Computed values

monoclinic Ag2CdSnSe2S2 (space group P21, monoclinic), (0 1 1) surface / r2SCAN+rVV10 / surface energy: 0.45 J/m^2
Sc2NiRu2Si (space group Cmcm) / PBEsol / density: 7.10 g/cm3 / ΔE vs. competing phases: 10 meV per atom / electronic density of states at the Fermi level N(EF): 0.63 per eV per atom
cubic Ge5S6 (space group F-43m, cubic) / HSE06 / calculated energy band gap: 2.48 eV
tetragonal Mg3Pt6Ga2Pb (space group I4/mmm, tetragonal) / r2SCAN / density: 13.08 g/cm3 / ΔE vs. competing phases: 26 meV per atom / atomization energy per atom: 4.71 eV atom⁻¹ / electronic density of states at the Fermi level N(EF): 0.20 per eV per atom
monoclinic LiTlBa2Mg4W2O8(PO4)4 (space group C2, monoclinic) / G0W0@r2SCAN / calculated Eg^QP (G₀W₀): 4.15 eV
monoclinic Ca2MgMoO6 (space group P21/c, monoclinic) / PBEsol / cell volume per atom: 11.4 Å3/atom
rhombohedral AuInS2 (space group R-3m, rhombohedral) / r2SCAN / density: 6.55 g/cm3 / ΔE vs. competing phases: -13 meV per atom / atomization energy per atom: 3.47 eV atom⁻¹
monoclinic Sc4Zr2Cu8Be12Zn3 (space group C2/m, monoclinic), (1 0 1) surface / r2SCAN / surface energy: 2.02 J/m^2
orthorhombic HfCoP (space group Pnma, orthorhombic) / r2SCAN+rVV10 / rigidity modulus: 135 GPa / Young's modulus E: 338 GPa
tetragonal MgCd4Be3Te8 (space group P-4, tetragonal) / r2SCAN+rVV10 / net spin moment: 0.00 μB/atom
rhombohedral BiAl(BO3)2 (space group R-3, rhombohedral) / r2SCAN / cell volume per atom: 10.2 Å3/atom
Tl3Al5O12 (space group Ia-3d) / r2SCAN (remark: with spin-orbit coupling) / ΔE vs. competing phases: 42 meV per atom
monoclinic Hf18Sn5OsO48 (space group C2, monoclinic) / r2SCAN / ΔHf: -3.24 eV atom⁻¹
triclinic GaNbSi22O48 (space group P1, triclinic) / r2SCAN+rVV10 / density: 2.84 g/cm3 / ΔE vs. competing phases: 29 meV per atom / atomization energy per atom: 6.50 eV atom⁻¹
monoclinic Cs3Al3Sb4 (space group P21/c, monoclinic) / r2SCAN / net spin moment: 0.00 μB/atom
rhombohedral Mn3Si2O(PO4)6 (space group R-3, rhombohedral) / r2SCAN+U / site magnetic moment (max.): 2.55 μB / magnetisation μ0M: 0.00 T / ferromagnetic stabilization energy relative to the lowest competing magnetic order: -7 meV per magnetic atom